Calculated properties

GaAlN2 (P3m1, no. 156)
functional: r2SCAN
compressive thermal stress along a per unit temperature rise in a fixed cell at 300 K: 2.1 MPa/K
thermal pressure coefficient along the b axis at 300 K: 2.1 MPa/K
temperature derivative of thermal pressure in the c direction at 300 K: 1.9 MPa/K